DFT results

Calculations on a sheet of Al2InGaTeSe3 (Cm) (4 layers) with optB88-vdW (remark: doubtful) yield an IP of 5.89 eV.
Calculations on a (100) slab of monoclinic ordered Si0.5Ge0.5O2 (P21) (thickness t = 13.0 Å) with PBE yield a calculated minimum direct band gap of 1.377 eV.
With PBE+D4, we obtain for a neutral vacant nitrogen site (VN) (5-fold site) in tetragonal Ca3BN3 (P4/mmm) (28-site supercell) a max. atomic spin moment ms of 0.334 μB.
Calculations on a neutral vacant sulfur site (VS) (site 2 of 2) in orthorhombic BaPbS2O8 (Pmc21) (24-atom supercell, elemental reference states) with optB86b-vdW (remark: doubtful: it includes the strain energy of another functional's geometry) yield a formation enthalpy of 8.98 eV.